formula & symmetry & method & result \\
\hline
Sr2Ir3ZnGa4 & P-4m2 & r2SCAN & partial DOS of Sr 4d states at E$_{F}$ per eV and Sr atom 0.33; partial DOS of Ir 5d states at E$_{F}$ per eV and Ir atom 0.53; partial DOS of Zn 3d states at E$_{F}$ per eV and Zn atom 0.014; partial DOS of Ga 4s states at E$_{F}$ per eV and Ga atom 0.072; partial DOS of Ga 4p states at E$_{F}$ per eV and Ga atom 0.38 \\
RhFeCaGe$_{2}$ & #119 & r2SCAN & partial DOS of Ca 3d states at E$_{F}$ per eV and Ca atom 0.17; partial DOS of Fe 3d states at E$_{F}$ per eV and Fe atom 0.74; partial DOS of Rh 4d states at E$_{F}$ per eV and Rh atom 0.40; partial DOS of Ge 4s states at E$_{F}$ per eV and Ge atom 0.022; partial DOS of Ge 4p states at E$_{F}$ per eV and Ge atom 0.19 \\
SnBi$_{2}$AgSe$_{5}$ & #36 & r²SCAN+rVV10 & partial DOS of Ag 4d states at E$_{F}$ per eV and Ag atom 0.065; partial DOS of Bi 6s states at E$_{F}$ per eV and Bi atom 0.005; partial DOS of Bi 6p states at E$_{F}$ per eV and Bi atom 0.16; partial DOS of Sn 5s states at E$_{F}$ per eV and Sn atom 0.41; partial DOS of Sn 5p states at E$_{F}$ per eV and Sn atom 0.17; partial DOS of Se 4p states at E$_{F}$ per eV and Se atom 0.23 \\
AuAgTe$_{2}$ & #71 & r²SCAN+rVV10 & partial DOS of Ag 4d states at E$_{F}$ per eV and Ag atom 0.070; partial DOS of Au 5d states at E$_{F}$ per eV and Au atom 0.10; partial DOS of Te 5s states at E$_{F}$ per eV and Te atom 0.014; partial DOS of Te 5p states at E$_{F}$ per eV and Te atom 0.39 \\
Ca2Pt2InSn3 & Cm & r2SCAN & partial DOS of Ca 3d states at E$_{F}$ per eV and Ca atom 0.26; partial DOS of Pt 5d states at E$_{F}$ per eV and Pt atom 0.19; partial DOS of In 5s states at E$_{F}$ per eV and In atom 0.10; partial DOS of In 5p states at E$_{F}$ per eV and In atom 0.26; partial DOS of Sn 5s states at E$_{F}$ per eV and Sn atom 0.082; partial DOS of Sn 5p states at E$_{F}$ per eV and Sn atom 0.29 \\
Sr4Ru3O12 & Pmn21 & r2SCAN & partial DOS of Sr 4d states at E$_{F}$ per eV and Sr atom 0.040; partial DOS of Ru 4d states at E$_{F}$ per eV and Ru atom 0.73; partial DOS of O 2p states at E$_{F}$ per eV and O atom 0.24 \\
ScY$_{2}$Ca & #160 & r2SCAN & partial DOS of Ca 3d states at E$_{F}$ per eV and Ca atom 0.55; partial DOS of Y 4d states at E$_{F}$ per eV and Y atom 0.68; partial DOS of Sc 3d states at E$_{F}$ per eV and Sc atom 0.89 \\
Ag2SnAsTe4 & P2/m & r²SCAN+rVV10 & partial DOS of Te 5p states at E$_{F}$ per eV and Te atom 0.21 \\